{"compound": "YMg8Ag4", "space_group": "I4/mmm, no. 139", "method": "r2SCAN meta-GGA", "worst-axis resistivity scaling figure of merit ρ0 × λ [×10⁻¹⁶ Ω m²]": 16.2}
{"compound": "Li2MgSnBr6", "space_group": "R3, no. 146", "method": "r2SCAN+rVV10", "electron effective mass in the ab plane [m₀]": 0.63, "me* along c [m₀]": 3.6}
{"compound": "Tl3OAt", "space_group": "P63/mmc, no. 194", "method": "r2SCAN+rVV10", "electron density-of-states effective mass [m₀]": 0.81, "effective density of states in the conduction band at 300 K [cm^-3]": 1.8e+19, "energy separation between the two lowest conduction bands [eV]": 0.25, "hole effective mass [m₀]": 0.40, "density-of-states mass md* for holes [m₀]": 0.84, "hole effective density of states (Nv) at 300 K [cm^-3]": 1.9e+19}
{"compound": "K3CePr2Se6", "space_group": "C2/m, no. 12", "method": "r2SCAN+rVV10", "M_tot (excl. Pr 4f) [μB per formula unit]": 1, "magnetization excluding the Pr 4f moments [T]": 0.031}
{"compound": "Ac4IrBr5", "space_group": "Immm, no. 71", "method": "r2SCAN+rVV10", "density of states at the Fermi level with spin-orbit coupling [per eV per atom]": 0.39}
{"compound": "Rb4CoSi2O7", "space_group": "P-1, no. 2", "method": "r2SCAN+U", "total magnetic moment per atom [μB per atom]": 0.21}
{"compound": "Zr3O3N2", "space_group": "Cm, no. 8", "method": "HSE06 hybrid DFT", "calculated Eg^dir [eV]": 4.27, "calculated band gap with SOC [eV]": 4.01}
{"compound": "La4Mg3Sn", "space_group": "R-3m", "method": "r2SCAN meta-GGA", "K0 [GPa]": 38}
{"compound": "MoNi6Pd", "space_group": "P4/mmm", "method": "r2SCAN meta-GGA", "remark": "metallic, and in good metals electrons carry most of the heat", "B/G": 2.35, "longitudinal sound velocity [km s⁻¹]": 5.94, "shear wave velocity [km s⁻¹]": 3.09, "average acoustic velocity [km s⁻¹]": 3.46, "Debye temperature [K]": 455, "theoretical minimum κL [W/mK]": 1.3}
{"compound": "Na4Ba3As4", "space_group": "Immm, no. 71", "method": "r2SCAN+rVV10", "conduction-band effective mass along b [m₀]": 0.21, "electron effective mass along [100] [m₀]": 0.63, "me* along c [m₀]": 29}
{"compound": "Li2TeO3", "space_group": "P-1, no. 2", "method": "r2SCAN+rVV10", "density-of-states mass md* for holes [m₀]": 6.9, "hole effective density of states (Nv) at 300 K [cm^-3]": 4.5e+20, "valence-band separation Ev1 − Ev2 [eV]": 0.42}
{"compound": "FeRh2S4", "space_group": "Fd-3m", "method": "r2SCAN meta-GGA", "d ln M/d ln V": 0.51, "bulk modulus −V(∂P/∂V) [GPa]": 105}
{"compound": "La2Pt4B", "space_group": "P21/m, no. 11", "method": "r2SCAN meta-GGA", "plasma frequency [eV]": 3.42, "root-mean-square Fermi velocity [×10⁵ m/s]": 5.20, "ρ0 × λ [×10⁻¹⁶ Ω m²]": 23.5, "plasma frequency along the direction where it is lowest [eV]": 1.81, "plasma frequency along the direction where it is highest [eV]": 3.99, "resistivity × MFP along the best axis [×10⁻¹⁶ Ω m²]": 16.7}
{"compound": "ScZrRhZn", "space_group": "F-43m, no. 216", "method": "r2SCAN meta-GGA", "V/N [Å^3/atom]": 17.8}
{"compound": "half-Heusler GdNiSb", "method": "r2SCAN meta-GGA", "energy above hull (E_hull) [meV/atom]": 0.0, "E_coh [eV/atom]": 4.69, "mass per unit volume [g/cc]": 8.66, "formation energy with SOC [eV/atom]": -0.946}
{"compound": "rhombohedral CrCl3", "space_group": "R-3, no. 148", "method": "r2SCAN+U+rVV10", "pressure coefficient of the band gap dE_g/dP [meV/GPa]": -15.8, "calculated volume deformation potential of the band gap aV [eV]": 0.32, "calculated logarithmic volume derivative of the minimum direct bandgap [eV]": 0.26, "d ln M/d ln V": 0.07, "bulk modulus −V(∂P/∂V) [GPa]": 20.3}
{"compound": "Ca2Au3ZnGe4", "space_group": "P-4m2", "method": "r2SCAN meta-GGA", "Ca 3d PDOS at EF (states/eV/Ca atom)": 0.19, "Au 5d PDOS at EF (states/eV/Au atom)": 0.11, "Zn 3d PDOS at EF (states/eV/Zn atom)": 0.013, "Ge 4s PDOS at EF (states/eV/Ge atom)": 0.051, "Ge 4p PDOS at EF (states/eV/Ge atom)": 0.44}
{"compound": "Pd2ZnIn2", "space_group": "P-3m1, no. 164", "method": "r2SCAN meta-GGA", "distance between the nearest palladium and zinc atoms [Å]": 2.65, "distance between the nearest palladium and indium atoms [Å]": 2.77}
{"compound": "Hf6WSb2", "space_group": "P-62m, no. 189", "method": "r2SCAN meta-GGA", "plasma frequency [eV]": 2.24, "root-mean-square Fermi velocity [×10⁵ m/s]": 2.57, "ρ0 × λ [×10⁻¹⁶ Ω m²]": 27.0, "plasma frequency along the direction where it is lowest [eV]": 1.71, "plasma frequency along the direction where it is highest [eV]": 3.04, "resistivity × MFP along the best axis [×10⁻¹⁶ Ω m²]": 14.7}
{"compound": "Mg7InBi6", "space_group": "R3, no. 146", "method": "r2SCAN+rVV10", "g(EF) [per eV per atom]": 0.34}
{"compound": "NbFeNi2", "space_group": "I4/mmm", "method": "r2SCAN meta-GGA", "color coordinate L*": 80, "a*": -1, "b*": 0.00, "CIELAB chroma": 1}
{"compound": "Cu7Ag", "space_group": "P-1, no. 2", "method": "r2SCAN meta-GGA", "elastic constant C45 [GPa]": 16.2, "elastic constant C46 [GPa]": -8.2, "elastic constant C56 [GPa]": -8.0}
{"compound": "RaEuCuFeO5", "space_group": "P4mm, no. 99", "method": "r2SCAN+U shifted to the HSE06 gap", "long-wavelength refractive index": 2.21, "ε∞": 4.91, "n at 589 nm": 2.33, "long-wavelength Δn": 0.254, "birefringence value (Δn) at λ = 589 nm": 0.352, "Abbe's number": 11}
{"compound": "SbSI", "space_group": "Pnma", "method": "r2SCAN+rVV10", "VBM-referenced center of mass of the occupied I 5p partial DOS [eV]": -1.84}